| Formula | Space group | System | Theory | Remark | Result |
|---|---|---|---|---|---|
| Sr₇H₁₂Cl₂ | #174 | conduction electrons | HSE06+SOC | - | thermoelectric power at 900 K and a carrier density of 1e+18 cm⁻³ -804 μV K⁻¹; thermoelectric power at 900 K and a carrier density of 1e+19 cm⁻³ -605 μV K⁻¹; thermoelectric power at 900 K and a carrier density of 1e+20 cm⁻³ -407 μV K⁻¹; thermoelectric power at 900 K and a carrier density of 1e+21 cm⁻³ -210 μV K⁻¹ |
| YPdAs (yttrium palladium arsenide) | #62 | conduction electrons | r2SCAN+SOC | The undoped crystal's own electrons and holes change the coefficient by 10 μV/K or more up to 10¹⁹ per cm³ at 300 K, up to 10²⁰ at 600 K and up to 10²⁰ at 900 K, and the second set's often at heavier doping and lower temperature too. Those values hang on the gap, and on giving electrons and holes the same relaxation time. r2SCAN can close a real gap. HSE06 gives these bands a gap of 0.02 eV | thermoelectric power at 900 K and a carrier density of 1e+18 cm⁻³ -20 μV K⁻¹; thermoelectric power at 900 K and a carrier density of 1e+19 cm⁻³ -26 μV K⁻¹; thermoelectric power at 900 K and a carrier density of 1e+20 cm⁻³ -82 μV K⁻¹; thermoelectric power at 900 K and a carrier density of 1e+21 cm⁻³ -119 μV K⁻¹ |
| TbH₂Br | #166 | free holes | HSE | - | thermoelectric power at 900 K and a carrier density of 1e+18 cm⁻³ 517 μV K⁻¹; thermoelectric power at 900 K and a carrier density of 1e+19 cm⁻³ 319 μV K⁻¹; thermoelectric power at 900 K and a carrier density of 1e+20 cm⁻³ 126 μV K⁻¹ |
| YAg₃S₃ (yttrium silver sulfide) | #148 | free holes | r2SCAN+SOC | - | thermoelectric power at 900 K and a carrier density of 1e+18 cm⁻³ 754 μV K⁻¹; thermoelectric power at 900 K and a carrier density of 1e+19 cm⁻³ 555 μV K⁻¹; thermoelectric power at 900 K and a carrier density of 1e+20 cm⁻³ 358 μV K⁻¹; thermoelectric power at 900 K and a carrier density of 1e+21 cm⁻³ 167 μV K⁻¹ |
| Nb₂Ru₃Ge₂ (niobium ruthenium germanide) | #160 | free holes | HSE06+SOC | - | thermoelectric power at 900 K and a carrier density of 1e+18 cm⁻³ -11 μV K⁻¹; thermoelectric power at 900 K and a carrier density of 1e+19 cm⁻³ 440 μV K⁻¹; thermoelectric power at 900 K and a carrier density of 1e+20 cm⁻³ 311 μV K⁻¹; thermoelectric power at 900 K and a carrier density of 1e+21 cm⁻³ 143 μV K⁻¹ |
| ordered Mg₀.₂₅Cd₀.₇₅Te | #38 | free holes | r2SCAN+SOC | - | thermoelectric power at 900 K and a carrier density of 1e+18 cm⁻³ 640 μV K⁻¹; thermoelectric power at 900 K and a carrier density of 1e+19 cm⁻³ 443 μV K⁻¹; thermoelectric power at 900 K and a carrier density of 1e+20 cm⁻³ 251 μV K⁻¹; thermoelectric power at 900 K and a carrier density of 1e+21 cm⁻³ 94 μV K⁻¹ |
| monoclinic La₂SiO₅ | - | free holes | r2SCAN+SOC | - | thermoelectric power at 900 K and a carrier density of 1e+18 cm⁻³ 763 μV K⁻¹; thermoelectric power at 900 K and a carrier density of 1e+19 cm⁻³ 564 μV K⁻¹; thermoelectric power at 900 K and a carrier density of 1e+20 cm⁻³ 367 μV K⁻¹; thermoelectric power at 900 K and a carrier density of 1e+21 cm⁻³ 177 μV K⁻¹ |
| CaV₂O₆ (calcium vanadium oxide) | #12 | free holes | r2SCAN+SOC | The holes are so heavy that they may hop rather than move in bands, which the calculation assumes | thermoelectric power at 900 K and a carrier density of 1e+18 cm⁻³ 890 μV K⁻¹; thermoelectric power at 900 K and a carrier density of 1e+19 cm⁻³ 692 μV K⁻¹; thermoelectric power at 900 K and a carrier density of 1e+20 cm⁻³ 493 μV K⁻¹; thermoelectric power at 900 K and a carrier density of 1e+21 cm⁻³ 295 μV K⁻¹ |